Calculated properties

Compound & System & Functional & Remark & Defect charge transition energy (+2/+1) above the valence band edge of orthorhombic Hf₀.₅Zr₀.₅O₂ [eV] & Defect charge transition energy (+1/0) above the valence band edge of orthorhombic Hf₀.₅Zr₀.₅O₂ [eV] & Defect charge transition energy (0/-2) above the valence band edge of orthorhombic Hf₀.₅Zr₀.₅O₂ [eV] \\
\hline
O vacancy near the interface of orthorhombic Hf₀.₅Zr₀.₅O₂(100) on amorphous Al₂O₃ & 4.6 Å into the orthorhombic Hf0.5Zr0.5O2 from interface 2, at a site bonded to 1 Hf + 2 Zr & r²SCAN & one site in one model; the same calculation in HSE06 missed its lab check & 2.79 & 3.34 & 4.31 \\